Simulation summary

polar o-phase of Hf0.5Zr0.5O2 (Pca2₁), (001) film, εxx = εyy = +3%, single SQS cell (Hf16Zr16O64) | r²SCAN+rVV10 | Bader charge of Hf (average): 2.74 e | Bader charge of Zr (average): 2.69 e | Bader charge of O (average): -1.36 e